Q: What does r²SCAN-D4//ωB97X-D3(BJ) give for the gas-phase dissociative electron attachment e⁻ + RhHF2 → RhF2 + H⁻ (remark: not checked against measurements)?
A: The thermochemical onset at 0 K is 1.72 eV.

Q: What does PBE0-D3(BJ)//ωB97X-D3(BJ) give for the gas-phase dissociative electron attachment e⁻ + n-C3F7I → CF3CF2CFI⁻ + F (parent molecule: heptafluoro-1-iodopropane) (remark: not checked against measurements)?
A: The thermochemical onset at 0 K is 2.50 eV.

Q: What does ωB97M-V//ωB97X-D3(BJ) give for the gas-phase dissociative ionization e⁻ + GeMe(NH2)3 → Ge(NH2)3⁺ + CH3 + 2 e⁻ (remark: not checked against measurements)?
A: The thermochemical onset at 0 K is 9.36 eV.

Q: What does r²SCAN-D4//ωB97X-D3(BJ) give for the gas-phase electron-impact dissociative ionization e + FeCl$_2$(CO) → FeCl(CO)⁺ + Cl + 2e (remark: not checked against measurements)?
A: The thermochemical onset at 0 K is 11.94 eV.